{"compound": "gaseous RhHBr2", "method": "ωB97M(2)//PBE0-D3(BJ)", "remark": "a ground state's spin is unsure", "singlet–triplet splitting, ET − ES [kJ mol⁻¹]": 6.2}
{"compound": "B in place of one Ta atom 4.0 Å below the Al-terminated Al3Ta(110) surface", "system": "B relaxes off the site", "method": "rev-vdW-DF2", "remark": "this method missed its lab check on pure metals", "E_form(B_Ta) with respect to BH3(g) − 3/2 H2(g) and solid Ta [eV]": 2.02}